Calculated properties

TM predicts that Rb3K2CuSb2 (R-3m) has a computed widest band gap in the vicinity of the Fermi level of 0.923 eV and a computed highest occupied to lowest unoccupied eigenvalue gap of 0.923 eV.
MN15-L predicts that a platinum substitutional on germanium in full-Heusler FeCo2Ge (25% Pt) has a density of states N(E) averaged over approximately E_F ± 0.4 eV of 0.466 states/eV per atom, a spin polarization near E_F of -34.66 %, a total magnetic moment per cell of 24.85 μB and a maximum local spin moment of 3.181 μB.